First-principles data

Within transition-state theory on optB88-vdW//r2SCAN+rVV10, isopropoxodimethylaluminium adsorbed on OH-terminated amorphous HfO2 (6.7 OH nm⁻²) (cell footprint 1.19 nm², gas pressure set to 10 Pa) (remark: not checked against measurements; includes a rearrangement of the surface; one patch of a glass that a learned potential made) is found to have a log10 of the equilibrium fractional coverage by the intact molecule, ignoring reactions (250 °C) of 0.0.
(cyclopentadienyl)trimethoxohafnium adsorbed on a full inhibitor layer of acetylacetone (enol) (bound by Hacac → C5H7O2* + ½ H2; 2.7 per nm²) on bare (110) face of tungsten (cell footprint 1.48 nm², gas pressure set to 10 Pa) was studied in transition-state theory on r2SCAN+rVV10 (remark: not checked against measurements; with estimated vibrations), where its log10 of the equilibrium fractional coverage by the intact molecule, ignoring reactions (250 °C) equals -8.9.
Within transition-state theory on r2SCAN+rVV10, trimethylindium adsorbed on a full inhibitor layer of (dimethylamino)trimethylsilane (bound by SiMe3(NMe2) + H* → SiC3H9* + C2H7N; 2.8 per nm²) on OH-terminated amorphous SiO2 (4.1 OH nm⁻²) (cell footprint 1.45 nm², gas pressure set to 10 Pa) (remark: not checked against measurements; one patch of a glass that a learned potential made; the slab has a lower form; with estimated vibrations) is found to have a log10 of the equilibrium fractional coverage by the intact molecule, ignoring reactions (250 °C) of -7.3.
Within transition-state theory on r2SCAN+rVV10, tetrakis(dimethylamido)hafnium adsorbed on a full inhibitor layer of bis(dimethylamino)dimethylsilane (bound by SiMe2(NMe2)2 → SiC6H17N2* + ½ H2; 1.9 per nm²) on bare Ru(0001) (1.57 nm² cell, gas at 10 Pa) (remark: not checked against measurements; with estimated vibrations) is found to have a log10 of the equilibrium fractional coverage by the intact molecule, ignoring reactions (250 °C) of -9.0.
MoO2Cl2 adsorbed on a full inhibitor layer of (dimethylamino)trimethylsilane (bound by SiMe3(NMe2) → SiC5H14N* + ½ H2; 2.0 per nm²), less one molecule per cell, on bare (110) face of molybdenum (cell footprint 1.54 nm², gas pressure set to 10 Pa) was studied in transition-state theory on optB88-vdW//r2SCAN+rVV10 (remark: not checked against measurements; with estimated vibrations), where its log10 of the equilibrium fractional coverage by the intact molecule, ignoring reactions (400 °C) equals 0.0.
Within transition-state theory on optB88-vdW//r2SCAN+rVV10, HfCl4 adsorbed on a full inhibitor layer of acetylacetone (enol) (bound by Hacac + NH2* → C5H7O2* + NH3; 3.4 per nm²), less one molecule per cell, on amorphous Si3N4 film surface with NH2 and NH site densities of 4.3 and 4.3 nm⁻², respectively (cell footprint 1.16 nm², gas pressure set to 10 Pa) (remark: not checked against measurements; one patch of a glass that a learned potential made; the slab has a lower form; with estimated vibrations) is found to have a log10 of the equilibrium fractional coverage by the intact molecule, ignoring reactions (250 °C) of -0.2.
Within transition-state theory on r2SCAN+rVV10, Mo(CO)6 adsorbed on a full inhibitor layer of hexanethiol (bound by HexSH + OH* → C6H13S* + H2O; 4.5 per nm²) on OH-terminated amorphous Al2O3 (7.2 OH nm⁻²) (cell footprint 1.11 nm², gas pressure set to 10 Pa) (remark: not checked against measurements; one patch of a glass that a learned potential made; the slab has a lower form; with estimated vibrations) is found to have a log10 of the equilibrium fractional coverage by the intact molecule, ignoring reactions (250 °C) of -9.0.
Within transition-state theory on optB88-vdW//r2SCAN+rVV10, HfCl4 adsorbed on a full inhibitor layer of iodoethane (bound by EtI → C2H5* + I*; 2.7 per nm²), less one molecule per cell, on bare (111) face of copper (cell footprint 1.48 nm², gas pressure set to 10 Pa) (remark: not checked against measurements; with estimated vibrations) is found to have a log10 of the equilibrium fractional coverage by the intact molecule, ignoring reactions (250 °C) of -2.9.